Computed values

formula	space group	system	functional	result
Cd5HgZn2S8	P3m1	-	DFT (PBEsol)	lowest zone-centre optic mode frequency (negative when imaginary) 19.25 1/cm
La4CS2	Cmmm	-	DFT (PBEsol)	Debye temperature Θ_D from the average sound velocity 272.5 K
CaBiN	Pmmn	-	DFT (PBEsol)	ρ_calc 6.896 g/cm³; ⟨d_NN⟩ 2.241 Å; a-axis lattice constant 4.697 Å; lattice parameter b 4.774 Å; c-axis lattice parameter 5.650 Å; mean distance between the Bi site and its first-shell neighbors 2.155 Å
TiNiSn	P6_3/mmc	-	hybrid DFT (HSE06)	calculated energy band gap 0.00 eV
Sc6ZnHg2Al3	Cmmm	-	DFT (r2SCAN)	density of states N(E) averaged over approximately E_F ± 0.4 eV 0.624 states/eV per atom; ω_max(Γ) of the simulation cell 300.4 1/cm; energy of mixing ΔE_mix (reference states: Sc2ZnAl and Sc2HgAl, both in space group P4/mmm) 5.639 meV/atom
Sn4GeTe5	I4	+1.12% [100]/[001] shear strain	DFT (PBEsol)	lowest zone-centre optic mode frequency (negative when imaginary) 30.45 1/cm
CaMgIn	P4/nmm	-	SCAN	density of states N(E) averaged over approximately E_F ± 0.2 eV 0.424 states/eV per atom
Rb2CaMgF6	Fm-3m	pressure: 1.5 GPa	MS2	calculated energy band gap 7.61 eV
PtAl4	R-3m	-	PET-OMat-S (machine-learned potential)	elastic constant C44 34.65 GPa; Hill-averaged Poisson ratio 0.394; speed of sound (longitudinal, polycrystalline) 4.464 km s⁻¹; S-wave velocity of the polycrystalline material 1.867 km s⁻¹; Debye temperature Θ_D from the average sound velocity 249.1 K
K2HfTeO6	Fm-3m	-2.4% uniaxial strain along [001]	DFT (PBEsol)	lowest zone-centre optic mode frequency (negative when imaginary) 105.5 1/cm; average high-frequency dielectric constant 4.201; static refractive index n(0) averaged over directions 2.050; n_e − n_o -0.011
Au3Zn2Al	Cmmm	-	HSE03	cell volume per atom 16.0 Å^3/atom
Nb2MoAu	Fm-3m	-	DFT (LDA)	lowest zone-centre optic mode frequency (negative when imaginary) 123.0 1/cm
Ta3VNb2Ru2	Fmmm	-	DFT (PBEsol)	incompressibility 235 GPa
InAlO3	R3m	-	SevenNet-0+D3(BJ) (machine-learned potential)	enthalpy of formation -2.38 eV atom⁻¹
KAsS2	P-3m1	-	hybrid DFT (HSE06)	elastic constant C13 26.19 GPa; elastic constant C33 96.87 GPa; elastic constant C44 26.36 GPa; Hill-averaged Poisson ratio 0.244; speed of sound (longitudinal, polycrystalline) 5.263 km s⁻¹; S-wave velocity of the polycrystalline material 3.061 km s⁻¹
MnCd3Se4	P-42m	on the lattice of MnHg3Se4	DFT (PBEsol)	total magnetic moment per atom 0.00 μB per atom